Computed values

[PBEsol on r2SCAN+rVV10 geometries] a free-standing (100) film of 6 cation layers cut from cubic (fluorite, Fm-3m) CeO2, with 4 H2O taken up on each face per 29 Å² cell (remark: not checked against measurements): energy relative to the bulk cubic (fluorite, Fm-3m) phase and free H2O at 0 K = -251.4 meV per cation